Calculated properties

According to DFT-PBEsol, the ilmenite-type magnesium metagermanate(0001) surface (space group R-3) (thickness t = 4.6 Å) has an electron affinity χ of 1.79 eV.

According to DFT-PBEsol, the rhombohedral perovskite lanthanum gallate(11-20) surface (thickness t = 8.3 Å) has an electron affinity χ of 3.49 eV.